First-principles data

N_O with added H near the a-SiO2/a-InGaZnO4 interface (1.3 Å from interface 1 on the amorphous SiO2 side) was studied in HSE06 hybrid DFT (remark: one site in one model; the passivant doesn't stay bonded at the defect; this method missed its lab check), where its Fermi-contact term A_iso for N-14, atom of highest spin density, q = +1 equals 31.2 MHz.

Within HSE06 hybrid DFT, V_Ga near the interface of pseudomorphic Al0.25Ga0.75N on GaN(0001) (d = 3.6 Å from interface 1 into GaN, (0001) Ga-face of GaN abutting Al0.25Ga0.75N, NN: 4 N) (remark: one site in one model; the defect moves or rebonds away from this site; this method missed its lab check) is found to have a Fermi-contact term A_iso for N-14, atom of highest spin density, q = +4 of 62.2 MHz.

Within HSE06 hybrid DFT, N_O defect near the interface between amorphous HfO2 and the amorphous In3GaZn2O8 beneath it (z = 0.5 Å into a-HfO2 (z = 0 at interface 1), bonding neighbors: 2 Hf, 1 In, 1 Zn) (remark: one site in one model; this method missed its lab check) is found to have a Fermi-contact term A_iso for N-14, atom of highest spin density, q = +2 of 26.0 MHz.

Within HSE06 hybrid DFT, an O vacancy with 2 N in place of 2 O beside it near the interface of Al2O3 on Al0.25Ga0.75N(0001) (0.8 Å into the amorphous Al2O3 from interface 1, the Ga face, (0001), of Al0.25Ga0.75N against Al2O3) (remark: one site in one model; this method missed its lab check) is found to have a Fermi-contact term A_iso for N-14, atom of highest spin density, q = +3 of 21.2 MHz.

near-interface N_O after H addition in a stack of amorphous Al2O3 on (001)-oriented bixbyite In2O3 (located in bixbyite-type In2O3 at a distance of 7.2 Å from interface 1) was studied in HSE06 hybrid DFT (remark: one site in one model; the passivant doesn't stay bonded at the defect; its depth differs with its charge; this method missed its lab check), where its Fermi-contact term A_iso for N-14, atom of highest spin density, q = +5 equals 44.2 MHz.

N_i point defect near the interface of a-HfO2 on a-InGaZn4O7 (0.6 Å into the amorphous HfO2 from interface 2, bonded to 3 O at charge +5, bonded to 1 Hf + 1 In + 1 O + 1 Zn at charge -1) was studied in HSE06 hybrid DFT (remark: one site in one model; its depth differs with its charge; this method missed its lab check), where its Fermi-contact term A_iso for N-14, atom of highest spin density, q = +2 equals 39.9 MHz.

a near-interface V_Ga for Si3N4 on polar-face Al0.25Ga0.75N (site 0.7 Å inside Al0.25Ga0.75N from interface 1, where the metal face (0001) of Al0.25Ga0.75N meets Si3N4, with 4 N nearest neighbours) was studied in HSE06 hybrid DFT (remark: one site in one model; this method missed its lab check), where its Fermi-contact term A_iso for N-14, atom of highest spin density, q = -1 equals 20.0 MHz.

the N-decorated V_O near the interface between amorphous Al2O3 and the (-201) face of β-Ga2O3 (1.1 Å from interface 1 on the amorphous Al2O3 side) was studied in HSE06 hybrid DFT (remark: one site in one model; this method missed its lab check), where its Fermi-contact term A_iso for N-14, atom of highest spin density, q = 0 equals 25.2 MHz.

a vacant Al site near the interface of SiO2 on both polar faces of Al0.25Ga0.75N (1.4 Å into Al0.25Ga0.75N from interface 2, N-face Al0.25Ga0.75N (000-1) / SiO2, 4-fold N coordination) was studied in HSE06 hybrid DFT (remark: one site in one model; this method missed its lab check), where its Fermi-contact term A_iso for N-14, atom of highest spin density, q = -2 equals 38.5 MHz.

Within HSE06 hybrid DFT, V_Ga near the interface of pseudomorphic Al0.5Ga0.5N on GaN(0001) (3.5 Å inside Al0.5Ga0.5N, measured from interface 2 with the N-polar (000-1) face of GaN, bonded to 4 N) (remark: one site in one model; the defect moves or rebonds away from this site; this method missed its lab check) is found to have a Fermi-contact term A_iso for N-14, atom of highest spin density, q = +2 of 53.6 MHz.